Computed values

Mg2Er (Fd-3m, no. 227)
functional: rev-vdW-DF2+U
net spin moment: 1.03 μB per atom